Calculated properties

Al(100)/SrS(100) interface
functional: r2SCAN+rVV10 with HSE06 band edges
remark: this method failed a lab check: a barrier's change between two metals on one substrate
Schottky barrier height for electrons: 1.14 eV
Schottky barrier height for holes: 2.28 eV

MnAs(10-10)/BP(110) interface
functional: r2SCAN+rVV10 with HSE06 band edges
remark: this method failed a lab check: a barrier's change between two metals on one substrate
Schottky barrier height for electrons: 1.23 eV
Schottky barrier height for holes: 0.716 eV

CuTe(001)/BeSe(110) interface
functional: r2SCAN+rVV10 with HSE06 band edges
remark: this method failed a lab check: a barrier's change between two metals on one substrate
Schottky barrier height for electrons: 1.60 eV
Schottky barrier height for holes: 1.73 eV

Cmcm ZrSi2(021) on P-62m CaAgP(10-10)
functional: r2SCAN+rVV10 with HSE06 band edges
remark: this method failed a lab check: a barrier's change between two metals on one substrate
Schottky barrier height for electrons: -0.125 eV
Schottky barrier height for holes: 0.267 eV

Nb(110)/SnS(100) interface
functional: r2SCAN+rVV10 with HSE06 band edges
remark: this method failed a lab check: a barrier's change between two metals on one substrate
Schottky barrier height for electrons: 0.712 eV
Schottky barrier height for holes: 0.517 eV

TmAu(111)/rhombohedral Al2O3(0001) interface
functional: r2SCAN+rVV10 with HSE06 band edges
remark: this method failed a lab check: a barrier's change between two metals on one substrate; 4f levels left out
Schottky barrier height for electrons: 2.88 eV
Schottky barrier height for holes: 5.32 eV

TiAl/InAlAs2(001)
functional: r2SCAN with HSE06 band edges
remark: this method failed a lab check: a barrier's change between two contacts on one III–V crystal; this method failed a lab check: a barrier's change between two nitrides or other such compounds on Si or Ge
Schottky barrier height for electrons: 0.473 eV
Schottky barrier height for holes: 0.887 eV

YH2(110)/SrTiO3(100) interface
functional: r2SCAN+rVV10 with HSE06 band edges
remark: this method failed a lab check: a barrier's change between two metals on one substrate
Schottky barrier height for electrons: 0.131 eV
Schottky barrier height for holes: 3.20 eV

TiRu(111)/hexagonal CdS(0001)A interface, coincidence cell 3
functional: r2SCAN+rVV10 with HSE06 band edges
remark: this method failed a lab check: a barrier's change between two metals on one substrate
Schottky barrier height for electrons: -0.0705 eV
Schottky barrier height for holes: 2.26 eV

PtCoO2(01-12)/Cu2ZnSiS4(010) interface
functional: r2SCAN+rVV10 with HSE06 band edges
remark: this method failed a lab check: a barrier's change between two metals on one substrate
Schottky barrier height for electrons: 1.48 eV
Schottky barrier height for holes: 1.22 eV

TaAs2(20-1)/Ba2HfS4(001) interface
functional: r2SCAN+rVV10 with HSE06 band edges
remark: this method failed a lab check: a barrier's change between two metals on one substrate
Schottky barrier height for electrons: 0.167 eV
Schottky barrier height for holes: 1.46 eV

Sb(0001)/Si3Ge(110) [diamond structure (100)] interface
functional: r2SCAN+rVV10 with HSE06 band edges
remark: this method failed a lab check: a barrier's change between two metals on one substrate
Schottky barrier height for electrons: 0.0942 eV
Schottky barrier height for holes: 0.731 eV

Cu(111) on SrHfO3(001) (orthorhombic perovskite structure)
functional: r2SCAN+rVV10 with HSE06 band edges
Schottky barrier height for electrons: 2.25 eV

CoPt(100)/TmNiSb(110) interface
functional: r2SCAN+rVV10 with HSE06 band edges
remark: this method failed a lab check: a barrier's change between two metals on one substrate; 4f levels left out
Schottky barrier height for electrons: 0.250 eV
Schottky barrier height for holes: 0.133 eV

Pd/Cd2SeTe(001)
functional: r2SCAN with HSE06 band edges
remark: this method failed a lab check: a barrier's change between two contacts on one III–V crystal; this method failed a lab check: a barrier's change between two nitrides or other such compounds on Si or Ge
Schottky barrier height for electrons: 0.188 eV
Schottky barrier height for holes: 0.908 eV

FePt(100)/Gd3GaO6(110) interface
functional: r2SCAN+rVV10 with HSE06 band edges
remark: this method failed a lab check: a barrier's change between two metals on one substrate; 4f levels left out
Schottky barrier height for electrons: 2.51 eV
Schottky barrier height for holes: 2.82 eV

Rh(110)/monolayer GeS contact
functional: r2SCAN+rVV10 with HSE06 band edges
remark: the sheet didn't stay whole; this method failed a lab check: a barrier's change between two contacts, against spectra
Schottky barrier height for electrons: 0.974 eV
Schottky barrier height for holes: 1.43 eV

Ti5Si3(10-10)/HgCdTe2(100) [zincblende (110)] interface, coincidence cell 2
functional: r2SCAN+rVV10 with HSE06 band edges
remark: this method failed a lab check: a barrier's change between two metals on one substrate
Schottky barrier height for electrons: -0.390 eV
Schottky barrier height for holes: 0.823 eV

monolayer phosphorene on Ti(0001)
functional: r2SCAN+rVV10 with HSE06 band edges
remark: the sheet didn't stay whole; this method failed a lab check: a barrier's change between two contacts, against spectra
Schottky barrier height for electrons: 0.820 eV
Schottky barrier height for holes: 0.698 eV

RuO2(100)/NaTlO2(10-14) interface
functional: r2SCAN+rVV10 with HSE06 band edges
remark: this method failed a lab check: a barrier's change between two metals on one substrate
Schottky barrier height for electrons: 0.344 eV
Schottky barrier height for holes: 1.48 eV

Fm-3m Pd(100) on C2/c Y2GeO5(20-1)
functional: r2SCAN+rVV10 with HSE06 band edges
remark: this method failed a lab check: a barrier's change between two metals on one substrate
Schottky barrier height for electrons: 2.51 eV
Schottky barrier height for holes: 3.35 eV

Co2MnGe(110)/AlP(110) interface
functional: r2SCAN+rVV10 with HSE06 band edges
remark: this method failed a lab check: a barrier's change between two metals on one substrate
Schottky barrier height for electrons: 0.297 eV
Schottky barrier height for holes: 1.97 eV

Pd(111)/AgI(111)A interface, coincidence cell 3
functional: r2SCAN+rVV10 with HSE06 band edges
remark: this method failed a lab check: a barrier's change between two metals on one substrate
Schottky barrier height for electrons: 1.16 eV
Schottky barrier height for holes: 1.11 eV

monolayer MoSSe (S side down) on graphite
functional: r2SCAN+rVV10 with HSE06 band edges
remark: this method failed a lab check: a barrier's change between two contacts, against spectra
Schottky barrier height for electrons: 0.198 eV
Schottky barrier height for holes: 1.75 eV

P63/mmc Ti(10-11) on P-1 CaGe2O5(10-1)
functional: r2SCAN+rVV10 with HSE06 band edges
remark: this method failed a lab check: a barrier's change between two metals on one substrate
Schottky barrier height for electrons: 0.914 eV
Schottky barrier height for holes: 3.76 eV

P-3m1 Ag2F(10-10) on Fm-3m GeTe(100)
functional: r2SCAN+rVV10 with HSE06 band edges
remark: this method failed a lab check: a barrier's change between two metals on one substrate
Schottky barrier height for electrons: 0.504 eV
Schottky barrier height for holes: -0.222 eV

Pd(111)/monolayer PtTe2 contact
functional: r2SCAN+rVV10 with HSE06 band edges
remark: this method failed a lab check: a barrier's change between two contacts, against spectra
Schottky barrier height for electrons: 0.998 eV
Schottky barrier height for holes: -0.347 eV

Ta5Ge3(110)/GaF3(01-12) interface
functional: r2SCAN+rVV10 with HSE06 band edges
remark: this method failed a lab check: a barrier's change between two metals on one substrate
Schottky barrier height for electrons: 0.525 eV
Schottky barrier height for holes: 7.24 eV

Ag(110)/AlN(11-20) interface, coincidence cell 2
functional: r2SCAN+rVV10 with HSE06 band edges
remark: this method failed a lab check: a barrier's change between two metals on one substrate
Schottky barrier height for electrons: 2.76 eV
Schottky barrier height for holes: 2.89 eV

Fm-3m NdSe(100) on 6H SiC(10-10)
functional: r2SCAN+rVV10 with HSE06 band edges
remark: this method failed a lab check: a barrier's change between two metals on one substrate; 4f levels left out
Schottky barrier height for electrons: 1.79 eV
Schottky barrier height for holes: 1.12 eV

TeO2(100) covered by Pt(001)
functional: r2SCAN+rVV10 with HSE06 band edges
Schottky barrier height for electrons: 2.21 eV

P63/mmc Ru(0001) on I-42m Cu2HgSiTe4(110)
functional: r2SCAN+rVV10 with HSE06 band edges
remark: this method failed a lab check: a barrier's change between two metals on one substrate
Schottky barrier height for electrons: 0.150 eV
Schottky barrier height for holes: 0.544 eV